First-principles data

5-atom Nb nanocluster on the (101) face of α-cristobalite SiO2 carrying 2.4 Me3SiO groups/nm² and 2.4 OH groups/nm², lowest total energy among the structures sampled, no cluster-surface reaction
functional: r²SCAN+rVV10
remark: this method missed its lab check; an atom lies within the surface; may include a change of the surface itself; rests on an intact structure that is metastable against reacting with the surface
energy gain per atom on clustering of isolated adatoms (positive if clustering is favourable): 2.83 eV
energy required to detach a single atom from the cluster onto the bare surface as an isolated adatom: 4.04 eV

OH-terminated amorphous InGaZnO4 (6.9 OH nm⁻²), band of the rock of CH3 bonded to Sn (the lower in wavenumber of 2 such; 3 modes per cell) at the reacting site before the step O-SnMe3* + H2O → O-SnMe2(OH)* + CH4 (earlier: SnMe4 binds at O-H and loses Me as CH4), cell area 1.2 nm²
functional: r²SCAN+rVV10
remark: not checked against measurements; one small patch, and a learned potential made the glass
integrated IR absorption intensity per cell, polarised along the surface normal: 3.9 km/mol